the (111) orthorhombic Cr6 Ge6 Hf1 Ti5 surface (Amm2, No. 38) was studied in r2SCAN meta-GGA, where its surface energy equals 1.90 J/m2. the (01$\bar{1}$2) rhombohedral Fe1 In1 O3 surface (R32, No. 155) was studied in r2SCAN meta-GGA, where its surface energy equals 1.25 J/m2.